Computed values

| Compound | Space group | experiment | Functional | Formation energy [eV atom⁻¹] |
|---|---|---|---|---|
| KI3 | Cmcm | KI3 (phase not stated): formation enthalpy -76.6 kcal/mol (298 K) | r2SCAN+rVV10 | -0.81 |
| weberite-type Y₃TaO₇ | C222₁, #20 | - | r2SCAN | -3.72 |